We ran DD-RSH-CAM on Au_{Ti} in tetragonal TiBaO3 (P4mm) (remark: the perfect host is probably unstable at 0 K) and found that its most positive stable charge state is 1 e and its lowest stable charge state q is -3 e.
When outward diffusion of F at the Al-terminated NiAl(100) surface (the most weakly bound atom of an adsorbed layer of 4.5 F atoms/nm² (3 per cell), with the others left on the surface, from its most stable site 2.15 to 4.3 Å deep to that up to 2.15 Å deep) is calculated with RPBE on rescaled rev-vdW-DF2 geometries (remark: not checked against measurements), the overall ΔE‡ (no ZPE correction) is 0.13 eV.